DFT results

At the DFT-PBEsol level, a (11-20)-oriented BeNaAs surface (space group No. 194) (9.6 Å thick layer) shows an electron affinity of 3.17 eV.